Crystal; Space group; System; Method; Calculated smallest valence-to-conduction band gap at the same k-point [eV]
Ba3ZrTi2O9; Pmm2; +3% (010) biaxial strain, out-of-plane dimension fixed; HSE; 4.031
B7NP6; I-4m2; -; HSEsol; 1.269